Simulation summary

HSE06 hybrid DFT gives a Hf atom occupying a Ga lattice site (HfGa) in zinc-blende gallium phosphide (charge 0, spin 1/2, about D2 symmetry, nucleus: P with 3 Ga at 2.35 to 2.36 Å and 1 Hf at 2.49 Å, 2.49 Å from the atom with the most spin, mean of 4 alike) (remark: the isotropic part lacks core polarization) a ³¹P A-tensor principal component of least magnitude of -45.5 MHz, a ³¹P principal hyperfine coupling constant (intermediate in magnitude) of -49.9 MHz and a ³¹P principal hyperfine coupling constant (largest in magnitude) of -52.2 MHz.